Simulation summary

Within DFT-PBEsol, a Sb_Mo center in MAX-phase Mo2GaC (substituted fraction x = 1/16) is found to have a density of electronic states g(E) within roughly 0.4 eV on either side of the Fermi level of 0.596 states/eV per atom. Ti2MoC2Si (space group P63mc) was studied in r2SCAN+SOC, where its density of electronic states g(E) within roughly 0.4 eV on either side of the Fermi level equals 0.337 states/eV per atom.